Calculated properties

Q: What does HSE06 give for a defect pair of a Ga substitutional on Al and a Ge substitutional on Al in AlN (charge 0, spin 1/2, about Cs symmetry, nucleus: Al with 4 N at 1.86 to 1.89 Å, 3.19 Å from the atom with the most spin) (remark: this charge is never the stable one)?
A: The ²⁷Al C<sub>Q</sub> is 1.82 MHz, the nuclear quadrupole coupling asymmetry η is 0.52, the ∫(ρ↑ − ρ↓) dV over the atom's Voronoi cell is 0.015 electrons, the site-projected net spin of s character (PAW sphere) is 0.002 electrons, the p-orbital spin population in the atom's PAW sphere is 0.004 electrons and the N<sub>d</sub>↑ − N<sub>d</sub>↓ in the atom's PAW sphere is 0.002 electrons.

Q: What does binary-encounter-Bethe (BEB) theory on G0W0 levels//ωB97X-D3(BJ) give for gaseous Zr(CF3)(OMe)3 (name: trimethoxo(trifluoromethyl)zirconium) (remark: not checked against measurements)?
A: The peak value of the total electron ionisation cross-section Q<sub>ion</sub> is 23.9 Å² and the electron energy at the peak of the ionisation cross section is 90 eV.

Task: estimate the r2SCAN-D4//ωB97X-D3(BJ) result for electron-impact ion-pair formation from gas-phase SbH<sub>2</sub>(NiPr<sub>2</sub>) giving SbH(NiPr<sub>2</sub>)⁺ and H⁻ (remark: not checked against measurements).
Answer: 0 K thermochemical limit for the reaction 8.27 eV

Q: What does RPBE//rev-vdW-DF2 give for CH<sub>3</sub>OH* dissociation into CH<sub>3</sub>* and OH* on Ir(111) with 2.9 preadsorbed CH<sub>2</sub>CHCH<sub>2</sub> per nm² (surface cell area 1.03 nm²) (remark: the program warned about an electronic state; a lower path, on which other bonds change too, may exist)?
A: The reverse barrier height, E<sub>b</sub>,rev, from products at infinite separation on the surface is 1.99 eV and the transition-state energy relative to the gas-phase reactant is 2.60 eV.

Task: estimate the PBEsol on rescaled r2SCAN geometries result for the N-S pair (interstitial N and S on Ru's site) in Ru (space group P63/mmc) (96-site supercell) (remark: not checked against measurements; the interaction reaches far, so further shells and periodic images may matter).
Answer: binding energy of the lowest-energy configuration found (positive = attractive) 0.939 eV

Task: estimate the r2SCAN on HSE06 geometries result for Mn on Ga's site in zinc-blende GaP (space group F-43m) (charge 0, spin 2, about C3v symmetry, nucleus: P with 4 Ga at 2.35 to 2.36 Å, 5.95 Å from the atom with the most spin, mean of 6 alike) (remark: the isotropic part lacks core polarization).
Answer: isotropic ³¹P hyperfine coupling constant 6.19 MHz and dipolar ³¹P hyperfine coupling T (A∥ = A<sub>iso</sub> + 2T) 0.70 MHz

Task: estimate the r2SCAN result for an O atom (bonded to 1 In and 3 Zn; 1.74 Å from the defect) at interstitial H (charge -1; as a hydroxyl; nearest metals Zn at 2.4 Å, Zn at 2.4 Å, Zn at 2.4 Å, Zn at 2.4 Å and In at 2.5 Å) in indium zinc oxide (amorphous, 1 In per 2 Zn) (remark: such values missed their lab check; a learned potential made the glass; it may ionize in a larger cell; metals trap two of the electrons, and in HSE06 such forms are almost never as stable as charge +1).
Answer: ¹⁷O quadrupole coupling C_Q (eQV_zz/h) 2.44 MHz and asymmetry parameter of the nuclear quadrupole interaction 0.46

Q: What does r2SCAN+rVV10 give for the reaction ZrCp(NMe2)3 → Zr(C5H5)(NMe2)2* + NMe2* (dissociative adsorption) on bare Si(100) surface, p(2×2) buckled-dimer reconstruction (1.18 nm² supercell) (remark: its k-points omit Γ, so the gap may be too wide)?
A: The E<sub>HOMO</sub> (slab, vs. vacuum, before reaction) is -5.35 eV and the lowest unoccupied energy level of the starting slab with respect to vacuum is -4.90 eV.

Q: What does HSE06-D3(BJ)//r2SCAN+rVV10 give for the etch step (*Ge)SiH2F → *GeH + SiHF(g) (SiHF leaving) on H-Ge(111) surface with each top Ge atom singly terminated (1.25 nm² surface cell) (remark: r2SCAN+rVV10 missed its lab check on desorption)?
A: The reaction energy to separated products is 2.70 eV.

Q: What does r2SCAN give for an extra P atom in amorphous Ir45Ta55 (relaxed from the largest voids, mean over sites) (remark: a learned potential made the glass)?
A: The atoms-in-molecules (AIM) charge on P at the saddle of the easiest diffusion jump is -1.01 e, the QTAIM atomic volume of P at the saddle point of the hop with the smallest migration barrier is 15.6 Å^3, the magnetic moment on P at the transition state for the lowest-energy-barrier hop is 0 Bohr magnetons and the nearest-neighbor distance of P at the saddle point of the lowest-barrier hop is 2.29 Å.

Q: What does r2SCAN give for a Zn atom (bonded to 4 O at 1.97 to 2.00 Å) in amorphous Ga-Zn oxide (Ga:Zn = 1:2) (defect-free, quenched sample 6) (remark: such values missed their lab check; a learned potential made the glass)?
A: The ⁶⁷Zn quadrupolar coupling constant C_Q is -13.6 MHz and the asymmetry parameter of the nuclear quadrupole interaction is 0.61.

Q: What does PBEsol ΔSCF on r2SCAN+rVV10 geometries give for a C atom (bonded to H and 2 C; one of 4 alike) of intact adsorbed benzotriazole on fluorinated monoclinic HfO<sub>2</sub>(-111) surface (18.3 F/nm²) (adsorbed at an areal density of 0.76/nm²) (remark: its lab check passed, but had no case like this; the surface is metastable, as it has a lower form; a bond of the surface opens)?
A: The C 1s BE (vs. E<sub>vac</sub> of the adsorbate-free surface, one-point calibration to experiment) is 291.69 eV.

Q: What does HSE06-D3(BJ) on r2SCAN+rVV10 geometries give for one S atom on isolated single-layer h-BN with a tetravacancy (N + 3 nearest neighbours) whose 6 rim atoms are O-substituted (remark: barely checked against measurements)?
A: The adsorption energy at the most favorable site (isolated-atom reference, positive if exothermic) is 0.21 eV and the ΔE vs a pristine-sheet adatom (deepest site) is 0.57 eV.

Task: estimate the PBEsol result for a two-monolayer pseudomorphic Cu film on Pt(111) (remark: the added element's arrangement is assumed).
Answer: work function Φ 4.51 eV

Task: estimate the HSE06 on r2SCAN geometries result for an In atom (bonded to 5 O at 2.02 to 2.32 Å) in In-Ga-Zn oxide (amorphous, 10:1:1 metal atomic ratio) (melt-quench model no. 7, without defects) (remark: such values missed their lab check, which had only other elements; a learned potential made the glass).
Answer: nuclear quadrupole interaction constant C_Q(¹¹⁵In) 251 MHz

Task: estimate the ωB97M-V//ωB97X-D3(BJ) result for the gas-phase ligand exchange Co(Me-amd)2 + Zn(C2H5)2 → Co(Me-amd)(C2H5) + Zn(Me-amd)(C2H5) (Me-amd: N,N'-dimethylacetamidinate) (remark: not checked against measurements; a ground state's spin is unsure).
Answer: ΔH<sub>rxn</sub> at 298 K 62.4 kJ mol⁻¹, free enthalpy of reaction Δ<sub>r</sub>G at 100 °C and 1 bar 54.1 kJ mol⁻¹, free enthalpy of reaction Δ<sub>r</sub>G at 200 °C and 1 bar 52.0 kJ mol⁻¹, free enthalpy of reaction Δ<sub>r</sub>G at 300 °C and 1 bar 49.8 kJ mol⁻¹ and free enthalpy of reaction Δ<sub>r</sub>G at 400 °C and 1 bar 47.6 kJ mol⁻¹

Q: What does r2SCAN give for an O atom (bonded to 1 In, 1 Ga and 2 Zn; 2.61 Å from the defect) at interstitial H (charge -1; as H on metal; nearest metals Zn at 1.6 Å, Zn at 1.8 Å, Zn at 2.6 Å, Ga at 2.9 Å and Ga at 3.4 Å) in In-Ga-Zn oxide (amorphous, 1:3:6 metal atomic ratio) (remark: such values missed their lab check; a learned potential made the glass; usually not the lowest form at this charge; includes a lasting rearrangement of the glass)?
A: The ¹⁷O quadrupole coupling C_Q (eQV_zz/h) is 2.46 MHz and the asymmetry parameter of the nuclear quadrupole interaction is 0.20.

Task: estimate the DD-PBE0 on r2SCAN+rVV10 geometries result for RP-phase Sr<sub>4</sub>Ti<sub>3</sub>O<sub>10</sub> with 2 Pb_Sr per 2 f.u. (lowest-energy arrangement identified, zero stress, space group P-1) (remark: not checked against measurements).
Answer: theoretical band-gap energy 2.75 eV

Task: estimate the HSE06 ΔSCF on r2SCAN+rVV10 geometries result for an O atom (in C2H5O; bonded to C, and to 3 Zn of the surface) of the adsorbed product of the step OH* + EtOH → OEt* + H2O on hydroxyl-covered wurtzite-type ZnO(0001) bearing 5.6 bridge-bonded OH groups per square nanometer (adsorbed at an areal density of 0.92/nm²) (remark: not checked against measurements; the slab has an unscreened polarization field; the product may have lower forms).
Answer: ΔE<sub>B</sub>(O 1s) relative to O bonded to H and C in gas-phase EtOH -4.55 eV

Q: What does r2SCAN+rVV10 give for a Ru atom (bonded to H and 6 C, and to 2 Si and Ni of the surface) of intact adsorbed RuCp2 on pristine (010) facet of Pnma NiSi (smallest lattice constant b) (adsorbed at an areal density of 0.89/nm²) (remark: the thin slab distorts; the surface is metastable, as it has a lower form; partly dissociated, with a bond stretched by over 18%)?
A: The Ru–H bond length is 1.83 Å, the length of the shortest ruthenium–carbon bond is 2.21 Å, the maximum Ru–C bond length is 2.32 Å, the distance from Ru to the nearest surface Si atom is 2.34 Å, the max. Ru-Si bond length (adsorbate-substrate) is 2.43 Å and the ruthenium–nickel bond distance to the surface is 2.95 Å.

Q: What does r2SCAN+rVV10 give for the band of the symmetric C-H stretch of CH3 bonded to N (one mode per cell) at the reacting site after the step (O)2Hf(NEtMe)2* + H2O → (O)2Hf(NEtMe)(OH)* + HNEtMe (earlier: Hf(NEtMe)4 binds at O-H and loses NEtMe as HNEtMe, then the grafted group loses NEtMe as HNEtMe to another O-H) on amorphous SiO<sub>2</sub> with 4.1 OH/nm² (cell area 1.5 nm²) (remark: one small patch, and a learned potential made the glass; the product may have lower forms)?
A: The average length of the stretching bonds is 1.098 Å and the Cartesian IFC between the bonded atoms in the bond direction is 28.3 eV/Å².

Task: estimate the r2SCAN result for the Si interstitial in HfC (space group Fm-3m) (remark: not checked against measurements).
Answer: dissolution energy of Si, referenced to bulk Si 5.62 eV

Q: What does r2SCAN give for HfN (space group Fm-3m) (in tension along [111], other stresses relaxed)?
A: The interatomic distance of the most elongated Hf-N neighbor pair at 0% strain in tension is 2.261 Å, the interatomic distance of the most elongated Hf-N neighbor pair at 1% strain in tension is 2.264 Å, the interatomic distance of the most elongated Hf-N neighbor pair at 2.5% strain in tension is 2.269 Å, the interatomic distance of the most elongated Hf-N neighbor pair at 5% strain in tension is 2.279 Å, the interatomic distance of the most elongated Hf-N neighbor pair at 7.5% strain in tension is 2.290 Å and the interatomic distance of the most elongated Hf-N neighbor pair at 10% strain in tension is 2.302 Å.

Q: What does r2SCAN give for Te diffusion along the coincidence interface between Rh (111) and the Al-terminated (0001) face of α-Al<sub>2</sub>O<sub>3</sub> (3:1 surface unit cells, twist angle 30°, in-plane strain in Al<sub>2</sub>O<sub>3</sub> of -2.2% and -2.2%) (remark: this method missed its lab check; an idealized interface; the cell's two interfaces act on each other across the thin layer)?
A: The migration barrier of the Te_Rh–V_Rh complex in the [-101] direction is 1.95 eV and the migration barrier of the Te_Rh–V_Rh complex in the [1-21] direction is 1.95 eV.